crystal & space group & case & method & density of states within about 0.4 eV of the Fermi energy [states/eV per atom] & spin polarization near the Fermi level [%] & total magnetic moment per cell [μB] & maximum atom-resolved spin moment [μB] \\
\hline
CrTiB4 & P6/mmm, No. 191 & carbon incorporated on the boron sublattice, C doping level: 25% & GGA-PBEsol & 0.530 & 33.37 & 1.918 & 1.731 \\